formula, symmetry, theory, remark, energy of mixing from Pd3CuO and Co3CuO in the Pm-3m structure [meV/atom]
Co₅PdCu₂O₂, I4/mmm, r2SCAN-L, doubtful: it includes the strain energy of another functional's geometry, -13.43
Co2PdCuO, P4/mmm, LDA (VWN), doubtful: it includes the strain energy of another functional's geometry, 31.74